DFT results

compound	case	functional	remark	result
asymmetric 61.9° grain boundary (1 -5 5)/(-7 -1 1) (Σ17) in bcc W	-	PBEsol	not checked against measurements; a lower structure may exist	EGB 2.5 J m⁻²
Σ7 (321)[-111] symmetric tilt grain boundary in rock-salt TaC	-	r2SCAN	not checked against measurements	EGB 2.461 J m⁻²; excess volume divided by interface area, δV 0.64 Å
asymmetric 61.9° grain boundary (1 -5 5)/(-7 -1 1) (Σ17) in L12 Ni3Si	-	RPBE	not checked against measurements	EGB 0.92 J m⁻²
Σ = 3 (552)/(112)[1-10] asymmetrical tilt boundary in CsCl-type RuAl	-	RPBE	not checked against measurements	EGB 1.435 J m⁻²
Σ43 (761)[-111] symmetric tilt grain boundary in bcc Mo	-	RPBE	the same calculation in r2SCAN missed its lab check	EGB 1.500 J m⁻²
the Σ55 (9-52)[11-2] symmetric tilt grain boundary in fcc Cu	-	r2SCAN	this method missed its lab check	EGB 0.872 J m⁻²; excess volume divided by interface area, δV 0.29 Å
hcp Ru (1 1 -2 10)[1-100] symmetric tilt grain boundary	-	r2SCAN	this method missed its lab check	EGB 2.093 J m⁻²; V_exc/A 0.26 Å
Σ5 (430)/(100)[001] asymmetric tilt grain boundary in CsCl-type NiAl	-	PBEsol	not checked against measurements	EGB 1.267 J m⁻²
the Σ17 (530)[001] symmetric tilt grain boundary in CsCl-type RhAl	-	PBEsol	not checked against measurements	EGB 1.577 J m⁻²
(113) twin boundary in C54-phase TiSi2	with a the shortest axis and c the longest	PBEsol	not checked against measurements	EGB 1.416 J m⁻²
FCC Rh symmetric tilt grain boundary (Σ29, tilt axis [001], plane (520))	-	PBEsol	the same calculation in r2SCAN missed its lab check	EGB 1.805 J m⁻²
Σ7 (321)[-111] symmetric tilt grain boundary in fcc Ir	-	r2SCAN	this method missed its lab check	EGB 1.521 J m⁻²; excess volume divided by interface area, δV 0.28 Å
(11-27) twin boundary in WC-type TaN	-	r2SCAN	not checked against measurements	EGB 2.825 J m⁻²; V_exc/A 0.38 Å
45° asymmetrical (-3 0 -1)//(5 -3 4) boundary in C11b-structured MoSi2	-	PBEsol	not checked against measurements	EGB 2.07 J m⁻²
Σ49 (9-14)[11-2] symmetric tilt grain boundary in bcc Ta	-	r2SCAN	this method missed its lab check; may include another fault beside the boundary; may depend on the cell's size	EGB 1.377 J m⁻²; excess volume divided by interface area, δV 0.17 Å
asymmetric 35.4° grain boundary (1 -4 1)/(-11 -4 5) (Σ27) in bcc Nb	-	PBEsol	not checked against measurements; may depend on the cell's size	EGB 1.2 J m⁻²
the Σ77 (8-23)[11-2] symmetric tilt grain boundary in fcc Al	-	PBEsol	the same calculation in r2SCAN missed its lab check	EGB 0.485 J m⁻²
symmetric (101)[010] tilt boundary of a β-Sn bicrystal	-	RPBE	the same calculation in r2SCAN missed its lab check; sensitive to the k-points	EGB 0.078 J m⁻²
Σ7 (21-30)[0001] symmetric tilt grain boundary in hcp Zr	-	RPBE	the same calculation in r2SCAN missed its lab check; a lower structure may exist; may depend on the cell's size	EGB 0.485 J m⁻²
the (41-52) twin boundary in WC-type MoP	-	RPBE	not checked against measurements	EGB 1.708 J m⁻²
the (301)[010] symmetric tilt grain boundary in rutile TiO2	-	PBEsol	not checked against measurements; may depend on the cell's size	EGB 0.143 J m⁻²
Σ = 83 (735) symmetric tilt grain boundary about the [11-2] axis in fcc Ag	-	RPBE	the same calculation in r2SCAN missed its lab check	EGB 0.432 J m⁻²
FeB-type TiSi 78° (1 -2 4)/(-1 0 1) asymmetric GB	-	r2SCAN	not checked against measurements; a lower structure may exist	EGB 1.54 J m⁻²
(312) TB in C11b WSi2	-	r2SCAN	not checked against measurements	EGB 2.113 J m⁻²; excess volume divided by interface area, δV 0.36 Å